Simulation summary

r²SCAN shifted to the HSE06 gap run on La₂OSeF₂ in R3̄m, #166 finished: threshold energy for direct absorption of 1 per micrometer = 4.14 eV, calculated absorption edge offset above Eg = 0.37 eV, threshold energy for direct absorption of 10 per micrometer = 4.56 eV, α at 589 nm (direct transitions only) = 0.00 per μm, ideal PCE at 0.5 μm absorber thickness (direct transitions only) = 0.0 %
r²SCAN shifted to the HSE06 gap run on Ba₂LaSbO₆ in R3̄, #148 finished: threshold energy for direct absorption of 1 per micrometer = 6.26 eV, calculated absorption edge offset above Eg = 0.40 eV, threshold energy for direct absorption of 10 per micrometer = 6.55 eV, α at 589 nm (direct transitions only) = 0.00 per μm, ideal PCE at 0.5 μm absorber thickness (direct transitions only) = 0.0 %
r²SCAN shifted to the HSE06 gap run on Gd₇YO₁₂ in I2₁2₁2₁, #24 finished: threshold energy for direct absorption of 1 per micrometer = 5.35 eV, calculated absorption edge offset above Eg = 0.15 eV, threshold energy for direct absorption of 10 per micrometer = 5.93 eV, α at 589 nm (direct transitions only) = 0.00 per μm, ideal PCE at 0.5 μm absorber thickness (direct transitions only) = 0.0 %
r²SCAN+rVV10 shifted to the HSE06 gap run on C₁₀H₁₂ClN₃O₃S in Cc, #9 finished: threshold energy for direct absorption of 1 per micrometer = 4.88 eV, calculated absorption edge offset above Eg = 0.00 eV, threshold energy for direct absorption of 10 per micrometer = 4.96 eV, α at 589 nm (direct transitions only) = 0.00 per μm, ideal PCE at 0.5 μm absorber thickness (direct transitions only) = 0.0 %
r²SCAN shifted to the HSE06 gap run on Ra₃Mo₂O₆N₂ in R3̄m, #166 finished: threshold energy for direct absorption of 1 per micrometer = 4.55 eV, calculated absorption edge offset above Eg = 0.15 eV, threshold energy for direct absorption of 10 per micrometer = 4.66 eV, α at 589 nm (direct transitions only) = 0.00 per μm, ideal PCE at 0.5 μm absorber thickness (direct transitions only) = 0.0 %
r²SCAN shifted to the HSE06 gap run on NaNF in P2₁/c, #14 finished: threshold energy for direct absorption of 1 per micrometer = 6.57 eV, calculated absorption edge offset above Eg = 0.27 eV, threshold energy for direct absorption of 10 per micrometer = 6.86 eV, α at 589 nm (direct transitions only) = 0.00 per μm, ideal PCE at 0.5 μm absorber thickness (direct transitions only) = 0.0 %
r²SCAN shifted to the HSE06 gap run on PbCu₂TeO₆ in P1, #1 finished: threshold energy for direct absorption of 1 per micrometer = 2.82 eV, calculated absorption edge offset above Eg = 0.01 eV, threshold energy for direct absorption of 10 per micrometer = 2.87 eV, α at 589 nm (direct transitions only) = 0.00 per μm, ideal PCE at 0.5 μm absorber thickness (direct transitions only) = 6.8 %
r²SCAN+U shifted to the HSE06 gap run on LiMn(HPO₄)₂ in P2₁2₁2, #18 finished: threshold energy for direct absorption of 1 per micrometer = 3.20 eV, calculated absorption edge offset above Eg = 0.28 eV, threshold energy for direct absorption of 10 per micrometer = 3.26 eV, α at 589 nm (direct transitions only) = 0.00 per μm, ideal PCE at 0.5 μm absorber thickness (direct transitions only) = 2.5 %
r²SCAN+U shifted to the HSE06 gap run on chiolite-type Na₅Cr₃F₁₄ finished: threshold energy for direct absorption of 1 per micrometer = 6.57 eV, calculated absorption edge offset above Eg = 1.46 eV, threshold energy for direct absorption of 10 per micrometer = 7.90 eV, α at 589 nm (direct transitions only) = 0.00 per μm, ideal PCE at 0.5 μm absorber thickness (direct transitions only) = 0.0 %
r²SCAN+U shifted to the HSE06 gap run on MnFe₃Cr₂(PO₄)₆ in P1, #1 finished: threshold energy for direct absorption of 1 per micrometer = 3.76 eV, calculated absorption edge offset above Eg = 0.80 eV, threshold energy for direct absorption of 10 per micrometer = 4.67 eV, α at 589 nm (direct transitions only) = 0.00 per μm, ideal PCE at 0.5 μm absorber thickness (direct transitions only) = 1.0 %
r²SCAN+rVV10 shifted to the HSE06 gap run on C₁₈H₁₆FN in P1̄, #2 finished: threshold energy for direct absorption of 1 per micrometer = 4.09 eV, calculated absorption edge offset above Eg = 0.00 eV, threshold energy for direct absorption of 10 per micrometer = 4.37 eV, α at 589 nm (direct transitions only) = 0.00 per μm, ideal PCE at 0.5 μm absorber thickness (direct transitions only) = 0.0 %
r²SCAN+rVV10 shifted to the HSE06 gap run on C₁₄H₁₅ClN₂OPd in P1̄, #2 finished: threshold energy for direct absorption of 1 per micrometer = 3.59 eV, calculated absorption edge offset above Eg = 0.00 eV, threshold energy for direct absorption of 10 per micrometer = 3.86 eV, α at 589 nm (direct transitions only) = 0.00 per μm, ideal PCE at 0.5 μm absorber thickness (direct transitions only) = 0.9 %
r²SCAN shifted to the HSE06 gap run on PbSn(PO₄)₂ in P2₁/c, #14 finished: threshold energy for direct absorption of 1 per micrometer = 5.96 eV, calculated absorption edge offset above Eg = 0.26 eV, threshold energy for direct absorption of 10 per micrometer = 6.27 eV, α at 589 nm (direct transitions only) = 0.00 per μm, ideal PCE at 0.5 μm absorber thickness (direct transitions only) = 0.0 %
r²SCAN shifted to the HSE06 gap+SOC run on Ba₂Bi₂Si₄O₁₃ in C2/c, #15 finished: threshold energy for direct absorption of 1 per micrometer = 4.75 eV, calculated absorption edge offset above Eg = 0.07 eV, threshold energy for direct absorption of 10 per micrometer = 4.81 eV, α at 589 nm (direct transitions only) = 0.00 per μm, ideal PCE at 0.5 μm absorber thickness (direct transitions only) = 0.0 %
r²SCAN+rVV10 shifted to the HSE06 gap run on C₉H₁₁CdCl₂NO₆ in P1̄, #2 finished: threshold energy for direct absorption of 1 per micrometer = 4.30 eV, calculated absorption edge offset above Eg = 0.05 eV, threshold energy for direct absorption of 10 per micrometer = 4.56 eV, α at 589 nm (direct transitions only) = 0.00 per μm, ideal PCE at 0.5 μm absorber thickness (direct transitions only) = 0.0 %
r²SCAN shifted to the HSE06 gap run on alpha-BaZrF₆ finished: threshold energy for direct absorption of 1 per micrometer = 8.93 eV, calculated absorption edge offset above Eg = 0.14 eV, threshold energy for direct absorption of 10 per micrometer = 9.11 eV, α at 589 nm (direct transitions only) = 0.00 per μm, ideal PCE at 0.5 μm absorber thickness (direct transitions only) = 0.0 %
r²SCAN+rVV10 shifted to the HSE06 gap run on C₂₂H₃₂N₂O₅ in P1, #1 finished: threshold energy for direct absorption of 1 per micrometer = 5.58 eV, calculated absorption edge offset above Eg = 0.29 eV, threshold energy for direct absorption of 10 per micrometer = 5.73 eV, α at 589 nm (direct transitions only) = 0.00 per μm, ideal PCE at 0.5 μm absorber thickness (direct transitions only) = 0.0 %
r²SCAN shifted to the HSE06 gap run on SrLa₃VO₈ in Cmcm, #63 finished: threshold energy for direct absorption of 1 per micrometer = 4.35 eV, calculated absorption edge offset above Eg = 0.30 eV, threshold energy for direct absorption of 10 per micrometer = 5.20 eV, α at 589 nm (direct transitions only) = 0.00 per μm, ideal PCE at 0.5 μm absorber thickness (direct transitions only) = 0.0 %
r²SCAN shifted to the HSE06 gap run on Rb₃TbDy₂O₆ in C2/m, #12 (remark: 4f levels left out) finished: threshold energy for direct absorption of 1 per micrometer = 5.22 eV, calculated absorption edge offset above Eg = 0.15 eV, threshold energy for direct absorption of 10 per micrometer = 5.52 eV, α at 589 nm (direct transitions only) = 0.00 per μm, ideal PCE at 0.5 μm absorber thickness (direct transitions only) = 0.0 %
r²SCAN shifted to the HSE06 gap run on TlBa₂NpF₈ in I4̄m2, #119 finished: threshold energy for direct absorption of 1 per micrometer = 3.64 eV, calculated absorption edge offset above Eg = 0.32 eV, threshold energy for direct absorption of 10 per micrometer = 6.82 eV, α at 589 nm (direct transitions only) = 0.00 per μm, ideal PCE at 0.5 μm absorber thickness (direct transitions only) = 0.9 %
r²SCAN shifted to the HSE06 gap run on PbGeF6 in R-3 finished: threshold energy for direct absorption of 1 per micrometer = 6.95 eV, calculated absorption edge offset above Eg = 0.11 eV, threshold energy for direct absorption of 10 per micrometer = 7.21 eV, α at 589 nm (direct transitions only) = 0.00 per μm, ideal PCE at 0.5 μm absorber thickness (direct transitions only) = 0.0 %
r²SCAN+U shifted to the HSE06 gap run on K₂InMoF₆ in Pmmn, #59 finished: threshold energy for direct absorption of 1 per micrometer = 3.58 eV, calculated absorption edge offset above Eg = 0.10 eV, threshold energy for direct absorption of 10 per micrometer = 4.12 eV, α at 589 nm (direct transitions only) = 0.00 per μm, ideal PCE at 0.5 μm absorber thickness (direct transitions only) = 0.9 %
r²SCAN shifted to the HSE06 gap run on K₃Ho₂YO₆ in C2/m, #12 (remark: 4f levels left out) finished: threshold energy for direct absorption of 1 per micrometer = 5.84 eV, calculated absorption edge offset above Eg = 0.24 eV, threshold energy for direct absorption of 10 per micrometer = 5.96 eV, α at 589 nm (direct transitions only) = 0.00 per μm, ideal PCE at 0.5 μm absorber thickness (direct transitions only) = 0.0 %
r²SCAN shifted to the HSE06 gap run on TmCuS₂ in Pnma, #62 (remark: 4f levels left out) finished: threshold energy for direct absorption of 1 per micrometer = 3.00 eV, calculated absorption edge offset above Eg = 0.32 eV, threshold energy for direct absorption of 10 per micrometer = 3.40 eV, α at 589 nm (direct transitions only) = 0.00 per μm, ideal PCE at 0.5 μm absorber thickness (direct transitions only) = 4.1 %